Within GW (G0W0@r2SCAN), MoO3 (Pna21) is found to have a computed band gap of 3.37 eV. When MoO3 (Pnma) is measured, the band gap is 2.9 eV (direct).
Within r2SCAN, orthorhombic Ba₂Cu₃Si₅ (Ibam) is found to have a computed band gap of 0.00 eV.